DFT results

Crystal & Method & Nearest-neighbour Ti_ads–N_surf distance [Å] & d$_{min}$(Ti_ads-Ti_surf) [Å] & Nearest-neighbour Cl_ads–Ti_surf distance [Å] & Nearest-neighbour H_ads–Ti_surf distance [Å] & Nearest-neighbour N_ads–Ti_surf distance [Å] & d_Ti–Cl of the adsorbed species [Å] \\
\hline
TiHNCl on the N/Ti-terminated (100) surface of TiN & rev-vdW-DF2 & 1.97 & 2.74 & 2.67 & 1.97 & 1.89 & 2.37 \\